Simulation summary

| Formula | System | Method | Remark | Stable charge state at the VBM of 4H-SiC [e] | Stable charge state for E<sub>F</sub> at the 4H-SiC conduction band minimum [e] |
|---|---|---|---|---|---|
| B-for-C substitution in the near-interface region of SiO<sub>2</sub> on polar-oriented 4H-SiC | 1.3 Å from the SiO<sub>2</sub>/4H-SiC(0001) interface (Si face, interface 1), on the SiC side, site bonded to 4 Si | hybrid DFT (HSE06) | one site in one model; shallow levels aren't counted | 0.00 | -1 |
| extra carbon atom in an interstitial position near the Al<sub>2</sub>O<sub>3</sub>/SiC(0001) boundary (4H polytype) | 3.1 Å into the amorphous Al<sub>2</sub>O<sub>3</sub> from interface 1, the Si face, (0001), of 4H-SiC against Al<sub>2</sub>O<sub>3</sub>, bonded to 1 Al + 2 O at charge +2, bonded to 4 Al at charge -4 | hybrid DFT (HSE06) | one site in one model; shallow levels aren't counted; includes a wider rearrangement of the stack; the defect moves or rebonds away from this site; its depth differs with its charge | 2 | -4 |